We ran LDA on TiMoS4 (space group No. 8) (remark: doubtful: it includes the strain energy of another functional's geometry) and found that its formation energy is -1.3 eV/atom.

When VHfTaO6 (space group No. 102) is calculated with r2SCAN, the formation energy is -3.2 eV/atom.

We ran LDA on TaS3 (space group No. 11) (remark: doubtful: it includes the strain energy of another functional's geometry) and found that its formation energy is -1.1 eV/atom.

We ran LDA on In5N3P2 (space group No. 160) (remark: doubtful: it includes the strain energy of another functional's geometry) and found that its formation energy is 0.0 eV/atom.

We ran HSE06 on G-phase Ti6Co7Al16 and found that its formation energy is -0.4 eV/atom.

When Al2In2PAsSb2 (space group No. 38) is calculated with PET-OMat-S (machine-learned potential), the formation energy is -0.2 eV/atom.

We ran PBEsol on YAlO3 (space group No. 26) and found that its formation energy is -3.3 eV/atom. Experiment gives YAlO3 (perovskite, Pnma) a formation enthalpy of -1813.4 kJ/mol (298 K).

We ran HSE06 on Na2InGaSe4 (space group No. 82) and found that its formation energy is -1.0 eV/atom.